Computed values

| compound | system | method | remark | result |
|---|---|---|---|---|
| pristine Pt(111) | ordered monolayer of the alkyne C12H5F17 (R-C≡CH → RCC* + ½ H2, R = 1H,1H,2H,2H-perfluorodecyl), coverage 3 molecules nm⁻², 1 per surface cell | optB88-vdW on rev-vdW-DF2 geometries | this kind of calculation missed its lab check; such changes were mostly too negative; noisy by about 0.05 eV | work function shift ΔΦ on coating -0.46 eV |
| pristine Co(0001) | ordered monolayer of the sulfonic acid C10H5F17O3S (R-SO3H → RSO3* + ½ H2, R = 1H,1H,2H,2H-perfluorodecyl), coverage 3.17 molecules nm⁻², 1 per surface cell | optB88-vdW on rev-vdW-DF2 geometries | this kind of calculation missed its lab check; such changes were mostly too negative; noisy by about 0.05 eV | work function shift ΔΦ on coating -0.50 eV |
| uncoated rutile-phase TiO2(110) | ordered monolayer of the carboxylic acid C5H10O2 (R-COOH → RCOO* + H*, R = butyl, H* on a surface anion), coverage 3.49 molecules nm⁻², 2 per surface cell | r²SCAN+rVV10 on rev-vdW-DF2 geometries | this kind of calculation missed its lab check; sensitive to the slab's thickness; such changes were mostly too negative; protons moved, so the layer isn't quite the equation's product | coating-induced vacuum level shift without band bending -1.82 eV |
| pristine α-Al2O3(1-102) | ordered monolayer of the amine C18H39N (R-NH2 → RNH2*, R = octadecyl), coverage 4.11 molecules nm⁻², 1 per surface cell | r²SCAN+rVV10 on rev-vdW-DF2 geometries | this kind of calculation missed its lab check; such changes were mostly too negative | coating-induced vacuum level shift without band bending -2.17 eV |
| pristine Ta(110) | ordered monolayer of the amine C4H11N (R-NH2 → RNH2*, R = butyl), coverage 4.35 molecules nm⁻², 1 per surface cell | rev-vdW-DF2 | this kind of calculation missed its lab check; such changes were mostly too negative | work function shift ΔΦ on coating -2.76 eV |
| uncoated rutile-phase SnO2(110) | ordered monolayer of the phosphonic acid C7H9O3P (R-PO(OH)2 → RPO3H* + H*, R = benzyl, H* on a surface anion), coverage 3.11 molecules nm⁻², 2 per surface cell | r²SCAN+rVV10 on rev-vdW-DF2 geometries | this kind of calculation missed its lab check; sensitive to the slab's thickness; such changes were mostly too negative; a proton has passed between the heads, so the equation gives their average form | coating-induced vacuum level shift without band bending -1.58 eV |
| bare RuAl(110) | ordered monolayer of the thiol C2H6S (R-SH → RS* + ½ H2, R = ethyl), 3.99 molecules per nm², 1 per cell | optB88-vdW on rev-vdW-DF2 geometries | this kind of calculation missed its lab check; r2SCAN+rVV10's magnetism here may be an artefact; such changes were mostly too negative; noisy by about 0.05 eV | work function shift ΔΦ on coating -1.22 eV |
| uncoated rutile-phase GeO2(110) | ordered monolayer of the sulfonic acid C12H26O3S (R-SO3H → RSO3* + H*, R = dodecyl, H* on a surface anion), coverage 4.2 molecules nm⁻², 3 per surface cell | rev-vdW-DF2 | this kind of calculation missed its lab check; sensitive to the slab's thickness; such changes were mostly too negative; not every molecule is bonded to the surface | coating-induced vacuum level shift without band bending -1.20 eV |
| bare β-Ga2O3(010) | ordered monolayer of the sulfonic acid C8H18O3S (R-SO3H → RSO3* + H*, R = octyl, H* on a surface anion), coverage 4.37 molecules nm⁻², 3 per surface cell | BEEF-vdW on rev-vdW-DF2 geometries | this kind of calculation missed its lab check; such changes were mostly too negative | coating-induced vacuum level shift without band bending -1.14 eV |
| pristine Re(0001) | ordered monolayer of the amine C4H11N (R-NH2 → RNH2*, R = butyl), coverage 3.81 molecules nm⁻², 1 per surface cell | BEEF-vdW on rev-vdW-DF2 geometries | this kind of calculation missed its lab check; such changes were mostly too negative | work function shift ΔΦ on coating -2.63 eV |
| bare CoSi2(111), ending in a Si-Co-Si trilayer | ordered monolayer of the carboxylic acid C13H26O2 (R-COOH → RCOO* + ½ H2, R = dodecyl), coverage 4.1 molecules nm⁻², 2 per surface cell | r²SCAN+rVV10 on rev-vdW-DF2 geometries | this kind of calculation missed its lab check; such changes were mostly too negative | work function shift ΔΦ on coating -2.85 eV |
| clean (110) facet of RuO2 | ordered monolayer of the amine C6H7N (R-NH2 → RNH2*, R = phenyl), coverage 5.1 molecules nm⁻², 2 per surface cell | rev-vdW-DF2 | this kind of calculation missed its lab check; r2SCAN+rVV10's magnetism here may be an artefact; such changes were mostly too negative; without spin, though the layer may be magnetic | work function shift ΔΦ on coating -2.19 eV |